Computed values

crystal; case; method; remark; result
low-density a-InGaZnO4 model with ρ = 5.53 g·cm⁻³; "O atom (bonded to 3 In and 1 Zn; 3.26 Å from the defect) at an O vacancy (charge 0; the missing O was bonded to 2 Ga and 3 Zn; nearest metals Zn at 1.7 Å, Ga at 1.7 Å, Ga at 2.3 Å, Zn at 2.4 Å and Zn at 2.5 Å)"; LAK on r2SCAN geometries; "such values missed their lab check; a learned potential made the glass; the sign means little, as η is near 1"; ¹⁷O quadrupole coupling C_Q (eQV_zz/h) 0.83 MHz
EI fragmentation Ru(CO)4(OH2) + e⁻ → [H2O]⁺ + Ru(CO)4 + 2e⁻ (gas phase); -; r2SCAN-D4//ωB97X-D3(BJ); not checked against measurements; thermodynamic threshold energy at 0 K 12.73 eV